{"compound": "Ca2MnCuSi2", "space_group": "P4/nmm", "system": "pair: Cu Mn", "method": "a learned potential", "MLIP-predicted minimum pair-swap energy ΔE_swap [eV]": 0.11, "energy above this structure of the most favorable alternative small-cell ordering from a machine-learned interatomic potential [meV atom⁻¹]": -11}
{"compound": "NaLiAl2Te4", "space_group": "I-4", "system": "pair: Li Na", "method": "a learned potential", "MLIP-predicted minimum pair-swap energy ΔE_swap [eV]": -0.08, "energy above this structure of the most favorable alternative small-cell ordering from a machine-learned interatomic potential [meV atom⁻¹]": -7}
{"compound": "NbNiIr", "space_group": "Imm2", "system": "pair: Ir Ni", "method": "a learned potential", "MLIP-predicted minimum pair-swap energy ΔE_swap [eV]": 0.35, "energy above this structure of the most favorable alternative small-cell ordering from a machine-learned interatomic potential [meV atom⁻¹]": 12}
{"compound": "Mn9Pd10Pb", "space_group": "P4/mmm", "system": "pair: Mn Pb", "method": "a learned potential", "MLIP-predicted minimum pair-swap energy ΔE_swap [eV]": 0.09, "energy above this structure of the most favorable alternative small-cell ordering from a machine-learned interatomic potential [meV atom⁻¹]": 1}